Computed values

| Formula | Space group | Theory | Adsorption energy of intact H2O from a machine-learned potential, with geometries optimized by the same potential [eV] |
|---|---|---|---|
| orthorhombic TaPd2Cu(001) | Pmmn | PET-MAD | -0.67 |